Relaxed structures from a DFT study of As on Ga's site at the P core of the Lomer edge dislocation in GaP (F-43m)

They can include metastable forms and reference structures, such as a clean host or a free molecule. Learned potentials proposed many of the starting structures, and made any amorphous part.

The defect in the dipole's cell (AsGa279P280, charge -2), relaxed in r2SCAN:
560
Lattice="19.1433 -19.3605 -1.9294 19.1434 19.3605 1.9258 0 0 15.4207" pbc="T T T"
Ga 19.184 -17.29 0.003
P 21.197 -15.912 0.001
P 17.402 -15.829 0.014
Ga 19.663 -11.762 0.001
Ga 23.493 -11.807 0
Ga 15.907 -11.671 0
Ga 12.143 -11.511 -0.001
P 25.486 -10.469 0.001
P 21.597 -10.383 -0.001
P 10.204 -10.256 -0.001
P 14.074 -10.262 0
P 17.819 -10.336 0
Ga 8.292 -6.417 -0.001
Ga 12.115 -6.417 -0.001
Ga 15.867 -6.311 -0.001
Ga 19.587 -6.22 -0.001
Ga 23.452 -6.198 -0.006
Ga 27.332 -6.172 0.012
Ga 31.322 -6.174 0.021
P 10.204 -5.162 -0.001
P 6.458 -5.025 0
P 13.95 -5.026 -0.001
P 29.337 -4.853 0.029
P 17.648 -4.84 -0.002
P 21.455 -4.826 -0.004
P 25.336 -4.763 -0.026
P 33.329 -4.766 -0.022
Ga 8.997 -1.191 0
Ga 11.416 -1.191 0
Ga 5.335 -0.787 0.001
Ga 15.078 -0.788 0
Ga 1.49 -0.705 0.002
Ga 18.926 -0.707 0
Ga 22.803 -0.658 -0.004
Ga 35.911 -0.654 -0.008
Ga 32.069 -0.491 -0.005
Ga 29.324 -3.251 1.843
P 18.787 -18.642 1.925
Ga 17.6 -14.486 1.939
Ga 21.401 -14.549 1.929
P 23.408 -13.203 1.929
P 19.556 -13.123 1.932
P 15.835 -12.992 1.929
Ga 10.204 -8.966 1.926
Ga 14.065 -8.968 1.926
Ga 17.823 -8.995 1.927
Ga 21.604 -8.99 1.925
Ga 25.478 -9.045 1.938
P 8.27 -7.705 1.927
P 12.138 -7.705 1.927
P 15.944 -7.625 1.927
P 19.687 -7.59 1.926
P 23.532 -7.612 1.923
P 27.398 -7.606 1.939
Ga 10.205 -3.883 1.927
Ga 6.574 -3.716 1.927
Ga 13.836 -3.717 1.927
Ga 17.463 -3.481 1.925
Ga 21.286 -3.449 1.922
Ga 25.232 -3.377 1.907
Ga 33.466 -3.375 1.904
P 8.449 -2.43 1.927
P 11.96 -2.431 1.928
P 4.918 -2.127 1.927
P 15.491 -2.128 1.926
P 19.278 -2.062 1.924
P 23.14 -2.03 1.919
P 35.559 -2.026 1.915
P 27.13 -1.91 1.882
P 31.564 -1.909 1.879
Ga 7.865 1.834 1.929
Ga 12.549 1.833 1.928
Ga 3.895 2.018 1.93
Ga 16.52 2.016 1.928
Ga 20.377 2.065 1.928
Ga 24.137 2.143 1.938
Ga 34.582 2.162 1.948
Ga 27.701 2.56 1.906
Ga 31 2.57 1.91
P 10.206 2.984 1.928
P 5.997 3.332 1.929
P 14.418 3.33 1.928
P 18.363 3.444 1.928
P 22.167 3.516 1.936
P 25.756 3.766 1.927
P 32.948 3.772 1.929
P 29.347 4.118 1.928
Ga 8.269 7.414 1.929
Ga 12.144 7.414 1.928
Ga 16.061 7.552 1.928
Ga 19.892 7.596 1.927
Ga 23.647 7.687 1.926
Ga 27.409 7.849 1.925
P 10.205 8.871 1.928
P 14.068 8.892 1.93
P 17.957 8.976 1.927
P 21.735 9.023 1.926
P 25.478 9.098 1.926
Ga 23.683 13.05 1.926
Ga 19.959 13.141 1.927
Ga 16.084 13.167 1.925
P 18.09 14.536 1.921
P 21.901 14.52 1.925
Ga 23.46 -6.205 3.849
Ga 27.386 -6.133 3.842
Ga 31.319 -6.142 3.842
P 25.36 -4.77 3.847
P 33.339 -4.771 3.845
P 29.354 -4.659 3.823
Ga 22.838 -0.672 3.849
Ga 35.862 -0.67 3.846
Ga 26.788 -0.593 3.832
Ga 31.91 -0.592 3.83
P 34.049 0.798 3.848
P 28.229 1.289 3.847
P 30.472 1.292 3.847
Ga 18.267 15.912 3.848
Ga 19.165 -17.3 3.853
P 17.368 -15.859 3.853
P 21.183 -15.92 3.852
Ga 19.668 -11.755 3.854
Ga 23.492 -11.809 3.858
Ga 15.906 -11.667 3.855
Ga 12.142 -11.507 3.855
P 25.486 -10.472 3.862
P 21.601 -10.379 3.854
P 10.204 -10.253 3.855
P 14.073 -10.258 3.855
P 17.819 -10.334 3.855
Ga 8.291 -6.415 3.855
Ga 12.117 -6.415 3.854
Ga 15.872 -6.309 3.854
Ga 19.596 -6.218 3.853
P 10.204 -5.162 3.855
P 6.456 -5.024 3.855
P 13.953 -5.025 3.855
P 17.656 -4.84 3.853
P 21.471 -4.826 3.851
Ga 8.995 -1.19 3.854
Ga 11.416 -1.191 3.855
Ga 5.322 -0.79 3.855
Ga 15.088 -0.79 3.854
Ga 1.464 -0.712 3.854
Ga 18.947 -0.713 3.853
P 7.425 0.514 3.854
P 12.985 0.513 3.854
P 3.52 0.668 3.855
P 16.892 0.666 3.853
P 20.77 0.714 3.852
P 24.652 0.793 3.851
Ga 10.207 4.451 3.857
Ga 6.154 4.715 3.857
Ga 14.259 4.713 3.856
Ga 18.157 4.808 3.856
Ga 21.96 4.865 3.861
Ga 25.66 5.087 3.852
Ga 33.039 5.092 3.853
Ga 29.348 5.36 3.854
P 8.247 5.965 3.857
P 12.165 5.964 3.856
P 16.15 6.154 3.856
P 20.003 6.231 3.857
P 23.721 6.365 3.855
P 27.416 6.571 3.855
P 31.279 6.572 3.855
Ga 10.21 10.311 3.863
Ga 14.081 10.305 3.874
Ga 17.95 10.368 3.853
Ga 21.73 10.364 3.854
Ga 25.486 10.391 3.853
P 12.165 11.736 3.879
P 16.022 11.746 3.852
P 23.609 11.735 3.854
P 19.866 11.769 3.854
Ga 22.09 15.879 3.852
P 20.275 17.3 3.851
P 18.787 -18.643 5.782
Ga 21.398 -14.553 5.778
Ga 17.599 -14.487 5.768
P 23.404 -13.21 5.779
P 19.555 -13.124 5.775
P 15.834 -12.993 5.779
Ga 10.204 -8.965 5.783
Ga 14.067 -8.967 5.782
Ga 17.825 -8.994 5.782
Ga 21.607 -8.99 5.781
Ga 25.489 -9.025 5.781
P 8.27 -7.705 5.783
P 12.139 -7.704 5.782
P 15.946 -7.624 5.782
P 19.691 -7.588 5.781
P 23.535 -7.608 5.781
P 27.42 -7.565 5.781
Ga 10.205 -3.882 5.782
Ga 6.573 -3.715 5.782
Ga 13.837 -3.716 5.782
Ga 17.467 -3.481 5.781
Ga 21.293 -3.451 5.781
Ga 25.235 -3.378 5.78
Ga 33.466 -3.38 5.78
Ga 29.354 -3.25 5.78
P 8.449 -2.43 5.782
P 11.961 -2.43 5.782
P 4.915 -2.128 5.783
P 15.495 -2.129 5.781
P 19.285 -2.064 5.781
P 23.149 -2.032 5.781
P 35.55 -2.031 5.779
P 27.156 -1.929 5.78
P 31.547 -1.928 5.78
Ga 7.859 1.83 5.782
Ga 12.553 1.83 5.781
Ga 3.884 2.013 5.782
Ga 16.528 2.012 5.781
Ga 20.391 2.057 5.78
Ga 24.171 2.115 5.781
Ga 34.526 2.117 5.779
Ga 27.7 2.56 5.78
Ga 31 2.563 5.78
P 10.206 2.979 5.781
P 5.989 3.327 5.781
P 14.423 3.326 5.781
P 18.375 3.437 5.78
P 22.188 3.499 5.781
P 25.758 3.767 5.78
P 32.941 3.77 5.78
P 29.348 4.113 5.78
Ga 8.268 7.409 5.787
Ga 12.145 7.409 5.786
Ga 16.068 7.543 5.789
Ga 19.89 7.599 5.782
Ga 23.648 7.689 5.781
Ga 27.409 7.853 5.781
P 10.204 8.867 5.788
P 14.075 8.879 5.795
P 17.957 8.977 5.782
P 21.736 9.024 5.782
P 25.478 9.101 5.781
Ga 19.957 13.141 5.781
Ga 23.681 13.051 5.781
Ga 16.096 13.153 5.777
P 18.084 14.535 5.779
P 21.897 14.521 5.781
Ga 19.183 -17.292 7.704
P 21.196 -15.914 7.706
P 17.402 -15.83 7.693
Ga 19.663 -11.763 7.706
Ga 23.491 -11.811 7.702
Ga 15.907 -11.671 7.708
Ga 12.143 -11.511 7.709
P 25.485 -10.473 7.698
P 21.597 -10.383 7.707
P 10.205 -10.257 7.709
P 14.074 -10.262 7.708
P 17.819 -10.336 7.708
Ga 8.291 -6.415 7.71
Ga 12.117 -6.415 7.71
Ga 15.872 -6.309 7.71
Ga 19.596 -6.218 7.71
Ga 23.46 -6.206 7.712
Ga 27.386 -6.133 7.718
Ga 31.319 -6.143 7.718
P 10.204 -5.162 7.71
P 6.456 -5.024 7.71
P 13.953 -5.025 7.71
P 17.657 -4.84 7.709
P 21.471 -4.826 7.711
P 25.36 -4.77 7.714
P 33.339 -4.771 7.715
P 29.354 -4.659 7.738
Ga 8.995 -1.19 7.709
Ga 11.416 -1.191 7.71
Ga 5.322 -0.79 7.71
Ga 15.088 -0.79 7.709
Ga 1.464 -0.712 7.712
Ga 18.947 -0.713 7.71
Ga 22.837 -0.671 7.713
Ga 35.861 -0.67 7.713
Ga 26.788 -0.593 7.729
Ga 31.91 -0.592 7.729
P 7.425 0.514 7.71
P 12.986 0.513 7.709
P 3.52 0.668 7.711
P 16.892 0.666 7.709
P 20.769 0.715 7.71
P 24.652 0.793 7.711
P 34.049 0.798 7.711
P 28.229 1.289 7.714
P 30.472 1.292 7.714
Ga 10.207 4.445 7.709
Ga 6.152 4.71 7.709
Ga 14.262 4.709 7.708
Ga 18.163 4.801 7.707
Ga 21.961 4.865 7.701
Ga 25.66 5.086 7.709
Ga 33.038 5.091 7.707
Ga 29.348 5.359 7.707
P 8.246 5.958 7.709
P 12.166 5.958 7.709
P 16.158 6.142 7.708
P 20.005 6.23 7.705
P 23.722 6.364 7.707
P 27.416 6.571 7.706
P 31.279 6.572 7.705
Ga 10.207 10.323 7.71
Ga 14.07 10.33 7.709
Ga 17.95 10.366 7.71
Ga 21.729 10.364 7.708
Ga 25.486 10.392 7.709
P 16.021 11.75 7.71
P 23.607 11.736 7.709
P 12.139 11.792 7.71
P 19.863 11.771 7.709
Ga 18.262 15.909 7.709
Ga 22.086 15.879 7.709
P 20.269 17.298 7.709
P 18.82 -18.63 9.633
Ga 17.6 -14.489 9.633
Ga 21.404 -14.548 9.634
P 23.409 -13.202 9.633
P 19.556 -13.126 9.635
P 15.836 -12.993 9.636
Ga 10.204 -8.968 9.637
Ga 14.066 -8.971 9.636
Ga 17.823 -8.997 9.636
Ga 21.603 -8.993 9.635
Ga 25.478 -9.046 9.623
P 8.27 -7.707 9.637
P 12.138 -7.707 9.636
P 15.944 -7.627 9.636
P 19.687 -7.591 9.635
P 23.531 -7.614 9.638
P 27.398 -7.606 9.622
Ga 10.205 -3.882 9.638
Ga 6.574 -3.716 9.637
Ga 13.836 -3.716 9.637
Ga 17.463 -3.481 9.637
Ga 21.286 -3.449 9.64
P 8.449 -2.429 9.637
P 11.96 -2.43 9.637
P 4.918 -2.127 9.639
P 15.492 -2.128 9.637
P 19.278 -2.062 9.638
P 23.14 -2.029 9.643
P 35.559 -2.026 9.644
Ga 7.864 1.832 9.636
Ga 12.55 1.831 9.636
Ga 3.894 2.016 9.636
Ga 16.521 2.015 9.635
Ga 20.379 2.063 9.635
Ga 24.138 2.143 9.625
Ga 34.582 2.162 9.61
P 10.206 2.98 9.637
P 5.996 3.329 9.637
P 14.418 3.327 9.637
P 18.366 3.44 9.636
P 22.167 3.516 9.627
P 25.756 3.766 9.634
P 32.948 3.771 9.63
P 29.347 4.118 9.633
Ga 8.268 7.408 9.632
Ga 12.145 7.408 9.633
Ga 16.068 7.542 9.629
Ga 19.894 7.594 9.634
Ga 23.647 7.686 9.635
Ga 27.41 7.849 9.635
P 10.204 8.867 9.631
P 14.076 8.879 9.624
P 17.959 8.974 9.636
P 21.736 9.023 9.635
P 25.479 9.098 9.635
Ga 19.957 13.141 9.637
Ga 23.681 13.051 9.636
Ga 16.096 13.153 9.641
P 18.084 14.535 9.639
P 21.897 14.521 9.637
Ga 25.232 -3.377 9.653
Ga 33.466 -3.375 9.656
Ga 29.325 -3.25 9.718
P 27.13 -1.91 9.679
P 31.564 -1.909 9.681
Ga 27.701 2.56 9.654
Ga 31 2.57 9.651
Ga 27.333 -6.171 11.548
Ga 31.323 -6.174 11.539
P 29.337 -4.852 11.533
P 24.589 0.837 11.544
P 34.144 0.864 11.526
Ga 14.081 10.305 11.545
P 12.165 11.736 11.54
Ga 19.187 -17.289 11.564
P 21.2 -15.911 11.563
P 17.395 -15.839 11.564
Ga 19.664 -11.762 11.563
Ga 23.494 -11.807 11.562
Ga 15.908 -11.671 11.564
Ga 12.144 -11.513 11.564
P 25.486 -10.469 11.56
P 21.597 -10.383 11.563
P 10.205 -10.258 11.565
P 14.074 -10.263 11.564
P 17.819 -10.336 11.564
Ga 8.292 -6.417 11.564
Ga 12.116 -6.417 11.564
Ga 15.867 -6.312 11.564
Ga 19.587 -6.221 11.563
Ga 23.451 -6.199 11.567
P 10.204 -5.163 11.565
P 6.458 -5.026 11.565
P 13.95 -5.026 11.564
P 17.648 -4.84 11.565
P 21.455 -4.827 11.566
P 25.336 -4.763 11.587
P 33.329 -4.767 11.581
Ga 8.997 -1.191 11.564
Ga 11.416 -1.192 11.564
Ga 5.335 -0.788 11.565
Ga 15.079 -0.788 11.564
Ga 1.49 -0.705 11.564
Ga 18.927 -0.707 11.563
Ga 22.803 -0.658 11.567
Ga 35.911 -0.654 11.567
Ga 26.664 -0.555 11.626
Ga 32.07 -0.49 11.565
P 7.433 0.517 11.565
P 12.98 0.516 11.565
P 3.537 0.673 11.565
P 16.879 0.67 11.563
P 20.744 0.723 11.563
P 28.224 1.267 11.566
P 30.476 1.285 11.565
Ga 10.207 4.451 11.563
Ga 6.155 4.715 11.564
Ga 14.258 4.713 11.563
Ga 18.155 4.809 11.563
Ga 21.96 4.864 11.562
Ga 25.658 5.083 11.564
Ga 33.043 5.087 11.562
Ga 29.349 5.359 11.563
P 8.248 5.966 11.563
P 12.165 5.965 11.564
P 16.148 6.155 11.563
P 20.003 6.23 11.563
P 23.72 6.364 11.563
P 27.415 6.568 11.562
P 31.282 6.569 11.561
Ga 10.21 10.311 11.557
Ga 17.951 10.366 11.565
Ga 21.73 10.363 11.563
Ga 25.487 10.389 11.563
P 16.022 11.745 11.567
P 23.609 11.734 11.563
P 19.866 11.769 11.563
Ga 18.266 15.912 11.57
Ga 22.09 15.879 11.565
P 20.275 17.3 11.566
P 18.82 -18.63 13.495
Ga 17.6 -14.488 13.494
Ga 21.404 -14.548 13.492
P 23.409 -13.202 13.492
P 19.556 -13.125 13.493
P 15.836 -12.993 13.492
Ga 10.204 -8.968 13.492
Ga 14.065 -8.971 13.492
Ga 17.822 -8.997 13.492
Ga 21.601 -8.993 13.491
Ga 25.479 -9.038 13.491
P 8.27 -7.707 13.492
P 12.138 -7.707 13.492
P 15.943 -7.627 13.492
P 19.685 -7.591 13.492
P 23.527 -7.614 13.491
P 27.395 -7.597 13.491
Ga 10.206 -3.884 13.492
Ga 6.583 -3.718 13.492
Ga 13.829 -3.718 13.492
As 29.901 -3.651 13.492
Ga 17.441 -3.482 13.491
Ga 21.235 -3.445 13.491
Ga 25.163 -3.29 13.491
Ga 33.543 -3.319 13.49
P 8.454 -2.429 13.492
P 11.958 -2.43 13.493
P 4.936 -2.125 13.493
P 15.477 -2.126 13.492
P 19.244 -2.057 13.492
P 23.061 -2.024 13.492
P 35.653 -2.015 13.49
P 26.99 -1.859 13.491
P 31.88 -1.71 13.489
Ga 7.867 1.835 13.493
Ga 12.548 1.834 13.492
Ga 3.898 2.019 13.493
Ga 16.517 2.017 13.492
Ga 20.374 2.067 13.492
Ga 24.142 2.139 13.491
Ga 34.566 2.151 13.49
Ga 27.708 2.556 13.49
Ga 30.996 2.565 13.491
P 10.206 2.985 13.493
P 5.998 3.333 13.493
P 14.416 3.33 13.492
P 18.361 3.445 13.492
P 22.168 3.513 13.492
P 25.76 3.762 13.491
P 32.943 3.769 13.49
P 29.348 4.119 13.491
Ga 8.269 7.414 13.491
Ga 12.144 7.414 13.491
Ga 16.061 7.552 13.492
Ga 19.891 7.595 13.492
Ga 23.646 7.687 13.491
Ga 27.409 7.847 13.491
P 10.205 8.871 13.492
P 14.068 8.892 13.49
P 17.957 8.975 13.493
P 21.735 9.023 13.491
P 25.478 9.097 13.491
Ga 23.683 13.049 13.49
Ga 19.959 13.141 13.491
Ga 16.085 13.166 13.493
P 18.09 14.536 13.497
P 21.901 14.52 13.492
Ga 26.664 -0.555 15.355
P 7.433 0.518 15.421
P 12.98 0.517 15.42
P 3.537 0.674 15.422
P 16.878 0.671 15.42
P 20.743 0.724 15.421
P 24.589 0.837 15.439
P 28.223 1.268 15.416
P 30.476 1.285 15.416
Ga 10.207 4.453 15.421
Ga 6.156 4.716 15.421
Ga 14.258 4.715 15.421
Ga 18.154 4.809 15.42
Ga 21.96 4.864 15.421
Ga 25.658 5.083 15.417
Ga 33.043 5.087 15.419
Ga 29.349 5.359 15.418
P 8.248 5.967 15.421
P 12.165 5.966 15.421
P 16.148 6.156 15.42
P 20.003 6.23 15.421
P 23.72 6.364 15.419
P 27.415 6.568 15.419
P 31.282 6.569 15.419
Ga 10.207 10.322 15.42
Ga 14.064 10.328 15.42
Ga 17.946 10.37 15.42
Ga 21.728 10.364 15.419
Ga 25.486 10.39 15.418
P 23.608 11.734 15.419
P 12.144 11.774 15.42
P 16.018 11.75 15.42
P 19.864 11.77 15.419
Ga 18.327 15.923 15.419
Ga 22.117 15.879 15.419
P 20.319 17.307 15.419
P 34.144 0.864 15.454
